Simulation summary

compound & space group & case & functional & result \\
\hline
β-Ga$_{2}$O$_{3}$ & #12 & complex formed by an oxygen interstitial and aluminum incorporated on the gallium sublattice (O$_\text{i}$–Al$_\text{Ga}$), defect charge +1, Ga site with CN = 6 and O site with CN = 3, C1 point symmetry & HSE06 at r2SCAN's lattice & O–O bond length at the defect 1.298 Å; interatomic distance d_Al–O from the defect Al, averaged over 4 adjacent O atoms 1.880 Å \\
monoclinic ZrO$_{2}$ & - & complex formed by an oxygen interstitial and an oxygen interstitial (O$_\text{i}$–O$_\text{i}$), charge state +1, 3-fold coordinated O site, C1 symmetry & HSE06 at r2SCAN's lattice & shortest O–O bond length at the defect 1.347 Å; bond length O–O, 2nd shortest at the defect 1.446 Å \\